## CoPt$_3$Al$_{12}$ (No. 123), -2.25% biaxial strain in the (001) plane
MS1 results
cell volume per atom: 14.1 A^3/atom

## VMoMnGe (F-43m)
SCAN results
remark: not the ground state; doubtful
cell volume per atom: 13.6 A^3/atom

## AlSCl (P21/m)
LDA results
cell volume per atom: 22.2 A^3/atom

## Co$_4$PdNi (No. 187)
HSE06 results
cell volume per atom: 12.8 A^3/atom